DFT results

DFT (PBE) gives Ta2ZrN3 (space group P-62m) a mean density of states in a window of roughly ±0.2 eV centred on E$_F$ of 0.248 states/eV per atom.
DFT (PBE) gives the (11-20) surface of Y2Sc2Si3 (space group P-6m2) (7.1 Å film) a mean density of states in a window of roughly ±0.2 eV centred on E$_F$ of 0.867 states/eV per atom.
DFT (PBE) predicts that a neutral iodine-site vacancy ($\mathrm{V_{I}}$) in Sn$_6$As$_3$I$_2$Cl (space group C2/m) (36-atom cell, from the pure elements) has a ΔE$_f$ of 1.66 eV.
DFT (PBE) predicts that table salt(110) (4.0 Å film) has an ionisation energy of 6.55 eV. Measurements on NaCl (Fm-3m) find an ionisation energy of 9 eV.
DFT (PBE) predicts that Ta$_2$HfC$_3$(110) (space group I4/mmm) (4.5 Å film) has a workfunction of 3.24 eV.
DFT-LDA gives the (11-20) surface of Na2PtC2 (space group P-3m1) (4.5 Å film) an ionisation energy of 3.13 eV.
DFT (PBE) predicts that a (010)-oriented surface of nisbite (nickel diantimonide) (15.7 Å film) has a workfunction of 4.45 eV.
HSE06 hybrid DFT predicts that In$_3$AsSb$_2$(010) (space group Imm2) (13.5 Å film) has an electron affinity (EA) of 4.04 eV.